compound; space group; system; theory; result
CsMg4PAs2; P4/mmm; at a pressure of 1.5 GPa; PBEsol; volume 24.5 Å³/atom
Li6S2Se; I4/mmm; (001)-plane biaxial strain: +1.5%, cell clamped out of plane; r2SCAN; "energy relative to the unstrained cell 2.217 meV/atom; mean in-plane stress, positive in tension 1.420 GPa"